DFT results

At the HSEsol level, the (100) surface plane of Ca1 F6 Mn1 in C2/m (film thickness 7.8 Å) (remark: doubtful: the result may have an error that comes from the set-up or the analysis) shows a largest atomic spin magnetic moment of 2.577 Bohr magnetons.

At the PBEsol+SOC level, Cu1 O3 Si1 in Pmma (remark: not the ground state) shows a largest atomic spin magnetic moment of 0.635 Bohr magnetons and a largest single-atom μ_orb (magnitude) of 0.064 Bohr magnetons.

At the DFT (LDA) level, the (010) surface plane of Mg1 O3 V1 in Cmcm (film thickness 20.3 Å) shows a largest atomic spin magnetic moment of 1.130 Bohr magnetons.

At the DFT (r2SCAN) level, the (010) surface of Y6CoBr10 in P-1 (8.0 Å film) shows a largest atomic spin magnetic moment of 0.320 Bohr magnetons.

At the DFT (r2SCAN) level, the (10-10) surface plane of Au1 Co1 S2 in R-3m (film thickness 4.8 Å) shows a largest atomic spin magnetic moment of 1.714 Bohr magnetons.

According to DFT-PBEsol, the (100) surface plane of As1 Gd1 O1 Zn1 in P4/nmm (film thickness 3.9 Å) has a largest atomic spin magnetic moment of 6.788 Bohr magnetons.

According to hybrid DFT (HSE06), Co2 Ta1 in Fd-3m has a largest atomic spin magnetic moment of 1.534 Bohr magnetons.

According to WC, cubic CsMnCl3 has a largest atomic spin magnetic moment of 4.248 Bohr magnetons.

According to hybrid DFT (HSE06), the (10-10) surface plane of Ba3 Fe1 O6 Sb2 in P-3m1 (film thickness 10.0 Å) (remark: not the ground state) has a largest atomic spin magnetic moment of 3.596 Bohr magnetons.

According to DFT (r2SCAN), a neutral strontium-on-tellurium antisite defect in O4 Sr1 Te1 in C2/c (simulation box of 24 atoms) (remark: doubtful: two programs disagree under PBEsol) has a largest atomic spin magnetic moment of 0.990 Bohr magnetons.

According to DFT (r2SCAN), Cr1 Cs1 H6 Mg1 Rb1 in P3m1 (remark: doubtful: two programs disagree under PBEsol) has a largest atomic spin magnetic moment of 1.581 Bohr magnetons.

At the PBEsol+SOC level, Ba1 La2 O6 Ru1 in R-3 shows a largest atomic spin magnetic moment of 1.430 Bohr magnetons and a largest single-atom μ_orb (magnitude) of 0.030 Bohr magnetons.

According to r2SCAN+D3(BJ), CuV2F12 in P-1 has a largest atomic spin magnetic moment of 0.795 Bohr magnetons.

At the r2SCAN+rVV10 level, Ba2RuInO6 in Fm-3m (remark: not the ground state) shows a largest atomic spin magnetic moment of 1.751 Bohr magnetons.

According to DFT-PBEsol, a silicon-for-oxygen substitution (3-fold site) in orthorhombic perovskite CaZrO3 (1 out of 24) (remark: doubtful: two programs disagree under PBEsol) has a largest atomic spin magnetic moment of 0.721 Bohr magnetons.

According to mTASK, double perovskite Ba2HoSbO6 (remark: not the ground state) has a largest atomic spin magnetic moment of 3.870 Bohr magnetons.